DFT results

Y2InAs in #166 by r²SCAN+rVV10 => average interband ε₂ between 800 and 2500 nm 12
Cu3Ag2Au4 in #12 by DFT (r2SCAN) => average interband ε₂ between 800 and 2500 nm 16
CaRu2Ga2B in #123 by DFT (r2SCAN) => average interband ε₂ between 800 and 2500 nm 19
YPd4Sn in #12 by DFT (r2SCAN) => average interband ε₂ between 800 and 2500 nm 40